Simulation summary

We ran r²SCAN+rVV10 with independent particles and HSE06's gap, at 589 nm on orthorhombic Cd2SnO4 and found that its birefringence at 589 nm (if below the direct band gap) is 0.009 and its sub-direct-gap refractive index n(589 nm) is 2.15.

When Hg3TiMoO2F8 in P-1, #2 is calculated with r²SCAN with independent particles and HSE06's gap, at 589 nm, the birefringence at 589 nm (if below the direct band gap) is 0.653 and the sub-direct-gap refractive index n(589 nm) is 2.15.

We ran r²SCAN+rVV10 with independent particles and HSE06's gap, at 589 nm on Li2S2 in P63/mmc and found that its birefringence at 589 nm (if below the direct band gap) is 0.608 and its sub-direct-gap refractive index n(589 nm) is 2.40.

When TeBr2Cl2 in C2/c, #15 is calculated with r²SCAN+rVV10 with independent particles and HSE06's gap, at 589 nm, the birefringence at 589 nm (if below the direct band gap) is 0.157 and the sub-direct-gap refractive index n(589 nm) is 2.34.

When Rb2PtCl4 in P4/mmm, #123 is calculated with r²SCAN+rVV10 with independent particles and HSE06's gap, at 589 nm, the birefringence at 589 nm (if below the direct band gap) is 0.153 and the sub-direct-gap refractive index n(589 nm) is 1.74.

When K2S in Pnma, #62 is calculated with r²SCAN+rVV10 with independent particles and HSE06's gap, at 589 nm, the birefringence at 589 nm (if below the direct band gap) is 0.020 and the sub-direct-gap refractive index n(589 nm) is 1.90.

When HfTi2O3N2 in Cmcm, #63 is calculated with r²SCAN with independent particles and HSE06's gap, at 589 nm, the birefringence at 589 nm (if below the direct band gap) is 0.450 and the sub-direct-gap refractive index n(589 nm) is 2.62.

When GaSn2Br5 in P2_1/c, #14 is calculated with r²SCAN+rVV10 with independent particles and HSE06's gap, at 589 nm, the birefringence at 589 nm (if below the direct band gap) is 0.094 and the sub-direct-gap refractive index n(589 nm) is 2.48.

When MgTa2O3N2 in Cmcm, #63 is calculated with r²SCAN with independent particles and HSE06's gap, at 589 nm, the birefringence at 589 nm (if below the direct band gap) is 0.536 and the sub-direct-gap refractive index n(589 nm) is 2.45.

When ScGaOBr2 in Cmcm, #63 is calculated with r²SCAN+rVV10 with independent particles and HSE06's gap, at 589 nm, the birefringence at 589 nm (if below the direct band gap) is 0.050 and the sub-direct-gap refractive index n(589 nm) is 2.28.

When tetragonal NbO(PO4) is calculated with r²SCAN with independent particles and HSE06's gap, at 589 nm, the birefringence at 589 nm (if below the direct band gap) is 0.099 and the sub-direct-gap refractive index n(589 nm) is 1.97.

When MgInBr3 in Cmcm, #63 is calculated with r²SCAN+rVV10 with independent particles and HSE06's gap, at 589 nm, the birefringence at 589 nm (if below the direct band gap) is 0.021 and the sub-direct-gap refractive index n(589 nm) is 2.21.